According to LAK with a full core hole on r2SCAN geometries, an O atom (of a hydroxyl; neighbours Zn at 2.03 Å (which has 4 O), Zn at 2.12 Å (4 O), Zn at 2.13 Å (4 O); H at 0.972 Å; 0.97 Å from the defect) at interstitial H (charge +1; as a hydroxyl; nearest metals Zn at 2.5 Å, Zn at 2.5 Å, Zn at 2.5 Å, Zn at 2.9 Å and Ga at 2.9 Å) in gallium zinc oxide (amorphous, 1 Ga per 2 Zn) (broadened by 1 eV, energy scale aligned to the experimental peak of ZnO) (remark: not checked against measurements; a learned potential made the glass) has an O K-edge σ_abs at peak 1 of 3 of 1.35 Mb, a peak absorption cross section at the oxygen K edge (2nd peak out of 3) of 1.11 Mb and an O K-edge XANES peak cross-section (peak 3 of 3) of 0.44 Mb. At the r2SCAN with half a core hole level, an O atom (neighbours Ga at 1.85 Å (which has 4 O), Ga at 1.87 Å (4 O), Ga at 1.95 Å (5 O); 3.12 Å from the defect) at an O vacancy (charge 0; the missing O was bonded to 3 Ga; nearest metals Ga at 1.6 Å, Ga at 1.7 Å, Ga at 1.8 Å, Ga at 3.2 Å and Ga at 3.4 Å) in glassy Ga₂O₃ (broadened by 1 eV, energy scale aligned to the experimental peak of ZnO) (remark: not checked against measurements; a learned potential made the glass) shows an O K-edge σ_abs at peak 1 of 3 of 1.01 Mb, a peak absorption cross section at the oxygen K edge (2nd peak out of 3) of 1.15 Mb and an O K-edge XANES peak cross-section (peak 3 of 3) of 0.51 Mb. At the LAK with a full core hole on r2SCAN geometries level, an O atom (neighbours Zn at 1.93 Å (which has 4 O), Zn at 1.98 Å (4 O), Zn at 1.99 Å (4 O), Zn at 2.00 Å (4 O)) in amorphous In-Ga-Zn-O (In:Ga:Zn = 1:3:2) (quenched structure 7, no defects, broadening of 1 eV, energy axis shifted so the ZnO peak matches experiment) (remark: not checked against measurements; a learned potential made the glass) shows an O K-edge σ_abs at peak 1 of 3 of 0.92 Mb, a peak absorption cross section at the oxygen K edge (2nd peak out of 3) of 1.25 Mb and an O K-edge XANES peak cross-section (peak 3 of 3) of 0.38 Mb. According to LAK with a full core hole on r2SCAN geometries, an O atom (neighbours Zn at 1.91 Å (which has 4 O), Zn at 1.93 Å (4 O), In at 2.06 Å (5 O)) in amorphous In-Ga-Zn-O (In:Ga:Zn = 1:1:2) (quenched structure 7, no defects, broadening of 1 eV, energy axis shifted so the ZnO peak matches experiment) (remark: not checked against measurements; a learned potential made the glass) has an O K-edge σ_abs at peak 1 of 4 of 0.97 Mb, a peak absorption cross section at the oxygen K edge (2nd peak out of 4) of 0.59 Mb, an O K-edge XANES peak cross-section (peak 3 of 4) of 0.47 Mb and a peak absorption cross section σ_peak at the oxygen K edge (4th peak out of 4) of 0.52 Mb. According to r2SCAN with half a core hole, an O atom (neighbours In at 2.12 Å (which has 5 O), Zn at 2.15 Å (4 O), In at 2.17 Å (6 O), In at 2.29 Å (6 O)) in amorphous In-Ga-Zn-O (In:Ga:Zn = 3:1:2) (quenched structure 6, no defects, broadening of 1 eV, energy axis shifted so the ZnO peak matches experiment) (remark: not checked against measurements; a learned potential made the glass) has an O K-edge σ_abs at peak 1 of 3 of 1.10 Mb, a peak absorption cross section at the oxygen K edge (2nd peak out of 3) of 0.86 Mb and an O K-edge XANES peak cross-section (peak 3 of 3) of 0.41 Mb. At the r2SCAN with half a core hole level, an O atom (neighbours Ga at 1.83 Å (which has 4 O), Ga at 1.93 Å (5 O), Ga at 1.94 Å (5 O)) in amorphous Ga-Zn oxide (Ga:Zn = 5:1) (defect-free, quenched sample 8, 1 eV broadening, energy scale calibrated to ZnO's measured peak) (remark: not checked against measurements; a learned potential made the glass) shows an O K-edge σ_abs at peak 1 of 2 of 1.11 Mb and a peak absorption cross section at the oxygen K edge (2nd peak out of 2) of 0.98 Mb. At the LAK with a full core hole on r2SCAN geometries level, an O atom (neighbours Ga at 1.84 Å (which has 4 O), In at 2.10 Å (5 O), In at 2.11 Å (5 O)) in amorphous In-Ga oxide (In:Ga = 2:1) (defect-free, quenched sample 8, 1 eV broadening, energy scale calibrated to ZnO's measured peak) (remark: not checked against measurements; a learned potential made the glass) shows an O K-edge σ_abs at peak 1 of 3 of 0.98 Mb, a peak absorption cross section at the oxygen K edge (2nd peak out of 3) of 0.97 Mb and an O K-edge XANES peak cross-section (peak 3 of 3) of 0.36 Mb. According to r2SCAN with half a core hole, an O atom (neighbours Ga at 1.83 Å (which has 4 O), Ga at 1.85 Å (4 O), In at 2.24 Å (5 O); 2.34 Å from the defect) at an O vacancy (charge +2; the missing O was bonded to 2 Ga and 1 Zn; nearest metals Ga at 2.1 Å, Ga at 2.4 Å, Ga at 2.8 Å, Ga at 3.0 Å and Zn at 3.2 Å) in amorphous In-Ga-Zn oxide (In:Ga:Zn = 1:4:1) (1 eV broadening, energy scale calibrated to ZnO's measured peak) (remark: not checked against measurements; a learned potential made the glass) has an O K-edge σ_abs at peak 1 of 2 of 0.95 Mb and a peak absorption cross section at the oxygen K edge (2nd peak out of 2) of 1.11 Mb. According to r2SCAN with half a core hole, an O atom (neighbours In at 2.02 Å (which has 4 O), In at 2.10 Å (5 O), In at 2.12 Å (6 O); 3.16 Å from the defect) at an O vacancy (charge +2; the missing O was bonded to 2 In and 1 Ga; nearest metals Ga at 2.1 Å, In at 2.5 Å, In at 2.7 Å, In at 3.1 Å and In at 3.2 Å) in indium gallium oxide (amorphous, 3 In per 1 Ga) (broadened by 1 eV, energy scale aligned to the experimental peak of ZnO) (remark: not checked against measurements; a learned potential made the glass) has an O K-edge σ_abs at peak 1 of 4 of 0.86 Mb, a peak absorption cross section at the oxygen K edge (2nd peak out of 4) of 0.92 Mb, an O K-edge XANES peak cross-section (peak 3 of 4) of 0.93 Mb and a peak absorption cross section σ_peak at the oxygen K edge (4th peak out of 4) of 0.47 Mb. At the r2SCAN with half a core hole level, an O atom (neighbours Ga at 1.89 Å (which has 4 O), Ga at 1.90 Å (4 O), Ga at 1.99 Å (4 O), Zn at 2.48 Å (4 O); 2.62 Å from the defect) at an O vacancy (charge +2; the missing O was bonded to 1 Ga and 3 Zn; nearest metals Ga at 2.2 Å, Zn at 2.7 Å, Zn at 2.8 Å, Zn at 2.8 Å and Zn at 3.1 Å) in gallium zinc oxide (amorphous, 1 Ga per 1 Zn) (broadened by 1 eV, energy scale aligned to the experimental peak of ZnO) (remark: not checked against measurements; a learned potential made the glass; includes a lasting rearrangement of the glass) shows an O K-edge σ_abs at peak 1 of 2 of 1.52 Mb and a peak absorption cross section at the oxygen K edge (2nd peak out of 2) of 1.18 Mb. According to LAK with a full core hole on r2SCAN geometries, an O atom (neighbours Zn at 1.99 Å (which has 4 O), Zn at 2.05 Å (4 O), Zn at 2.06 Å (4 O), In at 2.26 Å (5 O)) in amorphous In-Zn oxide (In:Zn = 1:1) (defect-free, quenched sample 6, 1 eV broadening, energy scale calibrated to ZnO's measured peak) (remark: not checked against measurements; a learned potential made the glass) has an O K-edge σ_abs at peak 1 of 3 of 1.10 Mb, a peak absorption cross section at the oxygen K edge (2nd peak out of 3) of 0.73 Mb and an O K-edge XANES peak cross-section (peak 3 of 3) of 0.59 Mb. According to LAK with a full core hole on r2SCAN geometries, an O atom (neighbours Zn at 1.94 Å (which has 4 O), Zn at 1.98 Å (4 O), Zn at 2.00 Å (4 O), In at 2.16 Å (6 O)) in amorphous In-Zn oxide (In:Zn = 1:2) (defect-free, quenched sample 3, 1 eV broadening, energy scale calibrated to ZnO's measured peak) (remark: not checked against measurements; a learned potential made the glass) has an O K-edge σ_abs at peak 1 of 3 of 1.20 Mb, a peak absorption cross section at the oxygen K edge (2nd peak out of 3) of 0.82 Mb and an O K-edge XANES peak cross-section (peak 3 of 3) of 0.44 Mb.